pyrite-type iron ditelluride, (001) surface plane, thickness t = 9.3 Å by HISS => computed direct band gap 2.129 eV
TlHfS₂Cl in No. 11, (010) surface plane, thickness t = 12.8 Å by HSE06 => computed direct band gap 2.170 eV
RbGaP in C2/m by r2SCAN => computed direct band gap 1.202 eV
BaSiF6 in Fm-3m, (110) surface, 15.1 Å film by LDA => computed direct band gap 5.043 eV